DFT results

At the MACE-MPA-0 (machine-learned potential) level, a neutral S vacancy in Ge2STe (Cc) (32-atom cell, from the pure elements) shows a formation enthalpy of 1.24 eV.
According to AM05, cubic TiCoNiGa (#216) (remark: doubtful: it includes the strain energy of another functional's geometry) has an enthalpy of formation of -0.54 eV atom⁻¹.